Calculated properties

DD-PBE0 on HSE06 geometries predicts that F on O's site next to N on O's site in cubic Y2O3 (Ia-3) (charge +1, spin 1/2, about C1 symmetry) has a sum of F atomic spin populations of 0.00 electrons, a sum of N atomic spin populations of 0.87 electrons, a sum of O atomic spin populations of 0.10 electrons and a sum of Y atomic spin populations of 0.03 electrons.